Simulation summary

the (11$\bar{2}$0) Ag$_{2}$LiCl$_{2}$Br surface (space group P3m1) (5.8 Å thick film) was studied in DFT-HSE06, where its electron affinity equals 3.98 eV.
Within DFT-PBEsol, the (001) rutile-type zirconium dioxide surface (space group P4$_{2}$/mnm) (8.2 Å thick film) is found to have an electron affinity of 2.25 eV. In experiments on ZrO2 (phase not stated), the electron affinity is 2.07 eV.
Within DFT-PBEsol, the (100) polar orthorhombic hafnia surface (space group Pca2$_{1}$) (10.5 Å thick film) is found to have an electron affinity of 1.71 eV. As measured, HfO2 (phase not stated) has an electron affinity of 2.5 eV.
the (001) theta-aluminum oxide surface (16.4 Å thick film) was studied in DFT-PBEsol, where its electron affinity equals 3.78 eV. In experiments on Al2O3 (phase not stated), the electron affinity is 1.92 eV.
Within DFT-r2SCAN, the (11$\bar{2}$0) indium nitride surface (7.2 Å thick film) is found to have an electron affinity of 4.75 eV. Experiment gives InN (P63mc) an electron affinity of 5.7 eV.
Within DFT-PBE, the ordered Cs0.5Na0.5Cl(11-20) surface (space group R-3m, rhombohedral) (4.4 Å thick layer) is found to have an electron affinity of 1.40 eV.
Within DFT-r2SCAN, the (10$\bar{1}$0) wurtzite cadmium selenide surface (15.2 Å thick film) is found to have an electron affinity of 4.58 eV. In the lab, CdSe (wurtzite, P63mc) shows an electron affinity of 4.95 eV (300 K).
Within DFT-PBE, the (100) RuSeTe surface (space group Pmn2$_{1}$) (9.9 Å thick film) is found to have an electron affinity of 4.86 eV.
Within PBE+D3(BJ), the (100) surface plane of low cristobalite (silica) (7.6 Å thick film) is found to have an electron affinity of 2.44 eV. As measured, SiO2 (amorphous) has an electron affinity of 0.9 eV (298 K).
Within DFT (LDA), an atomically thin sheet of W$_{2}$NbReS$_{8}$ is found to have an electron affinity of 4.30 eV.
Within rev-vdW-DF2, a sheet of GeBiSbTe4 (space group R3m) (1 layer) (remark: doubtful) is found to have an electron affinity of 5.01 eV.
Within LAK, the (11$\bar{2}$0) Cs$_{2}$PtC$_{2}$ surface (space group P$\bar{3}$m1) (11.5 Å thick film) is found to have an electron affinity of 0.97 eV.
the (111) germanium surface (16.6 Å slab, dangling bonds saturated with H) was studied in DFT-PBE, where its electron affinity equals 4.22 eV.
the (11$\bar{2}$0) Cd$_{3}$HgZnTe$_{5}$ surface (space group R3m) (9.2 Å thick film) was studied in DFT-PBE, where its electron affinity equals 4.03 eV.
Within RPBE+D3(BJ), an atomically thin sheet of BiInSe$_{3}$ (space group R3m) (1 layer thick) (remark: doubtful) is found to have an electron affinity of 4.41 eV.
An atomically thin sheet of tungsten sulfoselenide (space group C2/m) (number of layers: 3) was studied in r²SCAN+D3(BJ), where its electron affinity equals 3.85 eV.
Within LDA+U, the (110) surface plane of wakefieldite (yttrium orthovanadate) (10.1 Å thick film) is found to have an electron affinity of 4.79 eV.
Within PBE+D4, the (010) Al$_{4}$P$_{2}$AsSb surface (space group Cm) (8.1 Å thick film) is found to have an electron affinity of 4.30 eV.
The (11-20) surface of Li3AgPCl (space group R3m) (10.6 Å film) was studied in HSE06@PBE, where its electron affinity equals 2.65 eV.
Within DFT-PBE, the (11$\bar{2}$0) GaAlPSb surface (space group R3m) (8.3 Å thick film) is found to have an electron affinity of 4.05 eV.
Within DFT-PBEsol, the (11$\bar{2}$0) LiCaGaAs$_{2}$ surface (space group P3m1) (8.3 Å thick film) is found to have an electron affinity of 3.51 eV.
the (010) In$_{3}$AsSb$_{2}$ surface (space group Imm2) (20.3 Å thick film) was studied in DFT-HSE06, where its electron affinity equals 4.21 eV.
Within optB88-vdW, an atomically thin sheet of platinum disulfide (space group P$\bar{3}$m1) (number of layers: 3) is found to have an electron affinity of 5.20 eV.
Within DFT-PBEsol, the (111) cuprite-type silver(I) oxide surface (8.2 Å thick film) is found to have an electron affinity of 4.58 eV.
the (110) gallium phosphide surface (11.6 Å thick film) was studied in DFT-PBEsol, where its electron affinity equals 4.31 eV. Experiment gives the (110) surface of GaP (F-43m) an electron affinity of 3.45 eV (single crystal, (110) face, cleaved surface, approximate preliminary value, photoemission).
the (010) CdAs surface (space group Pbca) (7.8 Å thick film) was studied in DFT (LDA), where its electron affinity equals 4.03 eV.
Within DFT-PBE, the (010) lanthanum tantalate surface (space group Cmc2$_{1}$) (14.7 Å thick film) is found to have an electron affinity of 2.83 eV.
Within DFT-PBEsol, the (11-20) surface of Cd2HgS2Te (space group P3m1) (4.3 Å film) is found to have an electron affinity of 3.88 eV.
Within DFT-PBEsol, a film with its surfaces parallel to the (100) planes of LaZnSbO (film thickness ~8 Å, plane indexed on the ordered lattice, P replacing the outermost Sb atoms) is found to have an electron affinity of 2.21 eV.
the (11$\bar{2}$0) MgScAlO$_{4}$ surface (space group R3m) (4.9 Å thick film) was studied in DFT-HSE06, where its electron affinity equals 1.70 eV.
An atomically thin sheet of HfZrS$_{4}$ (space group C2/m) (number of layers: 2) was studied in DFT (LDA), where its electron affinity equals 5.59 eV.
Within HSE06+D3(BJ)-ATM, the (110) chalcopyrite silver thiogallate surface (4.1 Å thick film) is found to have an electron affinity of 3.49 eV.